{"formula": "OH-terminated α-cristobalite SiO₂(101) bearing 4.9 single Si–OH groups per square nanometer", "case": "Hf atom (in C12H14Hf; bonded to 10 C, and to O of the surface) of the adsorbed product of the step O-Hf(MeCp)2(OMe)* + H → O-Hf(MeCp)2* + MeOH (earlier: Hf(MeCp)2Me(OMe) binds at O-H and loses Me as CH4), adsorption density 0.61 nm⁻²", "xc": "HSE06 ΔSCF on r2SCAN+rVV10 geometries", "remark": "its lab check passed, but had no case like this; its calibration, in a metal, may not carry over; the product may have lower forms; about the mean of a spin-split line; less sure for a transition metal in a compound", "Hf 4f7/2 core-electron binding energy (CEBE) from the adsorbate-free substrate's vacuum level on a scale anchored to one measured line [eV]": 20.57}
{"formula": "hydroxylated monoclinic HfO2(-111), with 2.3 terminal OH and 2.3 bridging OH per nm²", "case": "Hf atom (in C6H18HfN3O3; bonded to 3 N and O, and to 2 O of the surface) of the adsorbed product of the step O-Hf(NMe2)3* + O3 → O-Hf(NMe2)2(NMeCH2-OOOH)* (earlier: Hf(NMe2)4 binds at O-H and loses NMe2 as HNMe2), coverage 0.76 per nm²", "xc": "HSE06 ΔSCF on r2SCAN+rVV10 geometries", "remark": "its lab check passed, but had no case like this; its calibration, in a metal, may not carry over; the product may have lower forms; less sure for a transition metal in a compound", "Hf 4f7/2 core-electron binding energy (CEBE) from the adsorbate-free substrate's vacuum level on a scale anchored to one measured line [eV]": 20.62}